| Compound | Functional | Relative energy vs. the Pm-3n polymorph [meV per atom] |
|---|---|---|
| hexagonal close-packed tantalum | EAM (force field) | 103.1 |